First-principles data

According to r2SCAN+U, Cu3MgO4 (copper magnesium oxide) in Pmm2 has a cell volume per atom of 10 A^3/atom.
According to r2SCAN, the Ca-Pt-In compound Ca3Pt2In3 in P-62m has a ρλ along the worst axis of 20.8 ×10⁻¹⁶ Ω m².